First-principles data

Task: estimate the HSE06 result for the B-for-Si substitution in the near-interface region of SiO2 on polar-oriented 4H-SiC (1.5 Å into the amorphous SiO2 from interface 2, the C face, (000-1), of 4H-SiC against SiO2, at a site bonded to 1 C + 3 O) (remark: one site in one model; this method missed its lab check; includes rebonding).
Answer: configuration-coordinate difference ΔQ between the +1 and 0 charge states 5.4 amu^½ Å

Q: What does HSE06 give for the Sn–C complex (Sn_Hf–C_O) in baddeleyite-type HfO2 (oxygen site having 4 hafnium neighbours, mean distance 2.20 Å, excess of spin-up over spin-down worth 2 μB at charge 0 and 1 μB at charge -1, charge 0 relaxed to a metastable form) (remark: one charge is never the lowest (negative U))?
A: The configuration-coordinate difference ΔQ between the q = 0 and q = -1 equilibrium geometries is 2.60 amu^½ Å and the maximum atomic displacement between charge states 0 and -1 is 0.11 Å.

Task: estimate the HISS result for the vacancy–O complex (V_C–O_C) in 4H-CSi (first defect on the hexagonal (h) and second on the cubic (k) C site, net magnetic moment 1 μB when the charge is +3 and 0 μB when it is +2) (remark: one charge is never the lowest (negative U); the pair isn't bound at some charges).
Answer: configuration-coordinate difference ΔQ between the q = +3 and q = +2 equilibrium geometries 1.41 amu^½ Å and maximum atomic displacement between charge states +3 and +2 0.15 Å

Task: estimate the HSE06 result for a substitutional N impurity at the O site in hexagonal GeO2 (μ_tot(q = +2) = 1 μB, μ_tot(q = +1) = 2 μB, q = +1 in a metastable atomic configuration) (remark: it has rearranged away from the named sites; the same atoms are lower as another defect).
Answer: configuration-coordinate difference ΔQ between the q = +2 and q = +1 equilibrium geometries 7.68 amu^½ Å and maximum atomic displacement between charge states +2 and +1 0.42 Å

Task: estimate the HSE06 result for the C–Ge complex (C_i–Ge_Si) in Si-I (M_tot = 1 μ_B at q = +1, M_tot = 0 μ_B at q = 0).
Answer: configuration-coordinate difference ΔQ between the q = +1 and q = 0 equilibrium geometries 0.91 amu^½ Å and maximum atomic displacement between charge states +1 and 0 0.08 Å

Task: estimate the HSE06 result for H interstitial close to the Ge(111)/GeO2 interface (d = 1.2 Å from interface 1 into a-GeO2, bonding: 1 O (q = +1), 1 O (q = -1)) (remark: one site in one model; the H stays a proton, with its electrons on the stack's own atoms; this method missed its lab check; includes rebonding).
Answer: configuration-coordinate difference ΔQ between the +1 and -1 charge states 12.8 amu^½ Å

Q: What does HSE06 give for V_O near the interfaces of a ZrO2/SiO2 bilayer on Si(001) (0.1 Å into amorphous ZrO2 from interface 3 (the second SiO2/ZrO2 interface), site bonded to 1 Si + 2 Zr) (remark: one site in one model; a lower structure may be missing; this method missed its lab check; includes rebonding)?
A: The configuration-coordinate difference ΔQ between the +2 and 0 charge states is 9.5 amu^½ Å.

Q: What does HSE06 give for a substitutional C impurity at the O site in rock-salt MgO (M_tot = 0 μ_B at q = +6, M_tot = 1 μ_B at q = +5) (remark: it has rearranged away from the named sites; one charge is never the lowest (negative U); an unsure charge correction)?
A: The configuration-coordinate difference ΔQ between the q = +6 and q = +5 equilibrium geometries is 1.92 amu^½ Å and the maximum atomic displacement between charge states +6 and +5 is 0.21 Å.

Q: What does DD-r2SCAN give for a substitutional Hg impurity at the Al site in corundum (Al2O3) (M_tot = 1 μ_B at q = 0, M_tot = 0 μ_B at q = -1)?
A: The configuration-coordinate difference ΔQ between the q = 0 and q = -1 equilibrium geometries is 4.21 amu^½ Å and the maximum atomic displacement between charge states 0 and -1 is 0.27 Å.

Q: What does DD-r2SCAN give for Pt on a lattice site in cubic diamond (C) (M_tot = 1 μ_B at q = +1, M_tot = 0 μ_B at q = 0) (remark: the spin is unsure)?
A: The configuration-coordinate difference ΔQ between the q = +1 and q = 0 equilibrium geometries is 2.62 amu^½ Å and the maximum atomic displacement between charge states +1 and 0 is 0.17 Å.

Q: What does r²SCAN give for the O–Al complex (O_i–Al_Zn) in GaInO4Zn (P2/m) (ordered cations, spin moment of 0 μB in the +1 charge state and 1 μB in the 0 charge state, with the +1 state in a metastable geometry) (remark: one charge is never the lowest (negative U))?
A: The configuration-coordinate difference ΔQ between the q = +1 and q = 0 equilibrium geometries is 5.17 amu^½ Å and the maximum atomic displacement between charge states +1 and 0 is 0.73 Å.

Q: What does HSE06 give for a substitutional Ru impurity at the Ti site in rutile O2Ti (P42/mnm) (M_tot = 2 μ_B at q = 0, M_tot = 1 μ_B at q = -1) (remark: depends on the cell's size)?
A: The configuration-coordinate difference ΔQ between the q = 0 and q = -1 equilibrium geometries is 1.49 amu^½ Å and the maximum atomic displacement between charge states 0 and -1 is 0.07 Å.

Q: What does HSE06 give for a substitutional In impurity at the Sn site in tetragonal rutile O2Sn (M_tot = 1 μ_B at q = 0, M_tot = 0 μ_B at q = -1)?
A: The configuration-coordinate difference ΔQ between the q = 0 and q = -1 equilibrium geometries is 3.24 amu^½ Å and the maximum atomic displacement between charge states 0 and -1 is 0.17 Å.

Task: estimate the r²SCAN result for O on N's site next to a vacancy of Ga in wurtzite GaN (P63mc) (net spin 2 μB at charge 0 and 1 μB at charge -1) (remark: the spin is unsure).
Answer: configuration-coordinate difference ΔQ between the q = 0 and q = -1 equilibrium geometries 1.35 amu^½ Å and maximum atomic displacement between charge states 0 and -1 0.07 Å

Q: What does HSE06 give for the vacancy–Si complex (V_As–Si_As) in zinc-blende AsGa (F-43m) (M_tot = 0 μ_B at q = 0, M_tot = 1 μ_B at q = -1) (remark: one charge is never the lowest (negative U))?
A: The configuration-coordinate difference ΔQ between the q = 0 and q = -1 equilibrium geometries is 5.45 amu^½ Å and the maximum atomic displacement between charge states 0 and -1 is 0.60 Å.

Q: What does DD-r2SCAN give for a substitutional Ti impurity at the Mo site in molybdenite (MoS2) (P63/mmc) (M_tot = 0 μ_B at q = 0, M_tot = 1 μ_B at q = -1)?
A: The configuration-coordinate difference ΔQ between the q = 0 and q = -1 equilibrium geometries is 0.25 amu^½ Å and the maximum atomic displacement between charge states 0 and -1 is 0.01 Å.